DFT results

Within PBEsol, Co3Fe (Pm-3m) is found to have a magnetic moment per atom of 1.82 Bohr magnetons per atom.